Computed values

r2SCAN on HSE06 geometries run on A-La2O3, F_O–Al_La center, charge 0, spin 1/2, on the O site with 6 La at a mean 2.73 Å, about C1 symmetry, nucleus: La with 7 O at 2.41 to 2.97 Å, 3.76 Å from the atom with the most spin (remark: the cell is far too small for this state; the isotropic part lacks core polarization) finished: ¹³⁹La Fermi contact hyperfine coupling = 27.4 MHz, anisotropic ¹³⁹La hyperfine coupling constant b (A∥ = a + 2b) = 8.79 MHz